{"compound": "amorphous InGaO_x (In/Ga = 3/1)", "system": "In atom (bonded to 6 O; 3.82 Å from the defect) at an O vacancy holding one H (charge +1; as H on metal; the missing O was bonded to 2 In and 2 Ga; nearest metals Ga at 2.0 Å, In at 2.1 Å, Ga at 2.3 Å, In at 2.7 Å and Ga at 3.3 Å)", "method": "r2SCAN", "remark": "such values missed their lab check, which had only other elements; a learned potential made the glass", "quadrupole coupling C_Q of ¹¹⁵In [MHz]": 311, "field-gradient asymmetry η": 0.72}
{"compound": "clean Si(001)-(2×1) surface", "system": "band of the antisymmetric Si-H stretch of SiH2 bonded to two Ge (one mode per cell) at the reacting site after the step SiH2(g) → SiH2* (at neighbouring atoms of two dimers in one row (bare Ge and bare Ge)), computational cell 2.4 nm² in area", "method": "PBEsol", "remark": "not checked against measurements; the product may have lower forms", "infrared intensity (per cell, field normal to the surface) [km/mol]": 28}
{"compound": "SiI₂OCH(CH₂N(CH₃)₂)(CH₃)* → dmap* + SiI₂* on Ni-terminated δ-Ni₂Si(100) (b < a < c)", "system": "dmap: 1-dimethylamino-2-propoxide", "method": "harmonic transition-state theory on rev-vdW-DF2", "remark": "this method missed its lab check on barriers; a lower path, on which other bonds change too, may exist", "log10 of the forward rate constant in s⁻¹ (200 °C)": -0.6, "log10 of the forward rate constant in s⁻¹ (300 °C)": 1.7, "log10 of the forward rate constant in s⁻¹ (400 °C)": 3.3}
{"compound": "one Au atom on a free-standing trigonal-prismatic (1H) WS₂ monolayer with two adjacent S top-bottom pairs missing", "system": "at the energy maximum along the penetration reaction coordinate", "method": "r²SCAN+rVV10", "distance from the sheet's mid-plane [Å]": 0.00, "Bader charge of Au [e]": -0.41, "Hirshfeld moment of Au [μB]": 0.07, "net spin moment [μB]": 1, "shortest Au-W distance [Å]": 2.34, "deformation energy of the sheet [eV]": 2.45}
{"compound": "a single Cu adatom on Mg(0001)", "method": "transition-state theory on r²SCAN+rVV10", "remark": "this method missed its lab check on barriers; only a scale, as the barrier is under 3 kT", "rate per path of hopping in the easiest direction (25 °C) [s⁻¹]": 1.1e+12, "rate per path of hopping in the easiest direction (100 °C) [s⁻¹]": 1.2e+12, "rate per path of hopping in the easiest direction (250 °C) [s⁻¹]": 1.4e+12, "rate per path of hopping in the easiest direction (400 °C) [s⁻¹]": 1.5e+12}
{"compound": "amorphous In-Ga-Zn-O (In:Ga:Zn = 3:2:1)", "system": "O atom (bonded to 3 In and 1 Ga; 2.46 Å from the defect) at interstitial H (charge -1; as a hydroxyl; nearest metals Zn at 2.3 Å, Ga at 2.5 Å, In at 2.7 Å, In at 2.7 Å and In at 2.7 Å)", "method": "r2SCAN", "remark": "not checked against measurements; a learned potential made the glass; it may ionize in a larger cell; metals trap two of the electrons, and in HSE06 such forms are almost never as stable as charge +1; includes a lasting rearrangement of the glass; without the cell's charged background, about 0.2 eV higher per unit of positive charge; with the core hole its sign may differ", "initial-state O 1s binding-energy shift (relative to its element's mean in the defect-free film) [eV]": -0.01, "initial-state O 1s binding-energy shift (relative to the same atom without the defect) [eV]": -0.10}
{"compound": "perovskite superlattice with SrTiO₃ and BaTiO₃ layered parallel to the (111) plane", "system": "repeating sequence of 1 then 1 cation planes, unstressed cell", "method": "LDA", "remark": "not checked against measurements", "energy relative to 0.5 perovskite SrTiO3 + 0.5 perovskite BaTiO3 [meV per formula unit]": 42.2}
{"compound": "the gas-phase dissociation W(CO)(NH3)⁻ → W(NH3)⁻ (as loosely held pieces) + CO", "method": "ωB97M-V//ωB97X-D3(BJ)", "remark": "not checked against measurements; spin-contaminated", "dissociation energy at 0 K [eV]": 1.75}
{"compound": "amorphous In-Ga-Zn oxide (In:Ga:Zn = 5:1:6)", "system": "Zn atom (bonded to 4 O; 3.53 Å from the defect) at an O vacancy holding two H (charge +2; as one H on metal and a hydroxyl; the missing O was bonded to 2 In and 1 Ga; nearest metals Ga at 1.7 Å, In at 2.1 Å, Zn at 3.2 Å, In at 3.3 Å and Zn at 3.4 Å)", "method": "HSE06 on r²SCAN geometries", "remark": "such values missed their lab check; a learned potential made the glass", "quadrupole coupling C_Q of ⁶⁷Zn [MHz]": 19.2}
{"compound": "bcc molybdenum (110) junction containing 7.1 hydrogen atoms per square nanometre at the interface", "system": "from bottom to top, no twist between close-packed directions", "method": "LAK + Landauer transport", "remark": "the same calculation in r2SCAN missed its lab check on sharp joins of pure metals; an idealized interface", "specific resistance [fΩ m²]": 0.275, "mean electron reflection probability [%]": 23.5, "Landauer conductance per area [×10¹⁵ S/m²]": 0.8539}
{"compound": "polar orthorhombic (Pca21) HfO2 with Al on 3.12% of the cation sites and V on 3.12% of the cation sites", "system": "stress-free, one quasi-random Hf30AlVO64 cell", "method": "r²SCAN+rVV10", "remark": "not checked against measurements", "Hill bulk modulus [GPa]": 201, "Hill shear modulus [GPa]": 107}
{"compound": "a-Al₂O₃ with a surface OH coverage of 7.2 per nm²", "system": "reaction Mo(CO)6 → Mo(CO)5* + CO at a full inhibitor layer of butanoic acid (bound by nPrCOOH + OH* → C4H7O2* + H2O; 4.5 per nm²), A = 1.11 nm², P = 10 Pa", "method": "transition-state theory on rev-vdW-DF2//r²SCAN+rVV10", "remark": "not checked against measurements; a surface atom is drawn up, over an unknown barrier; from a constrained structure, not a true saddle; one patch of a glass that a learned potential made; the final products' energy is unknown; the slab has a lower form; with estimated vibrations", "log10 of the net rate per site in s⁻¹, ignoring competing reactions (150 °C)": -58.6, "log10 of the net rate per site in s⁻¹, ignoring competing reactions (250 °C)": -47.5, "log10 of the net rate per site in s⁻¹, ignoring competing reactions (350 °C)": -39.9}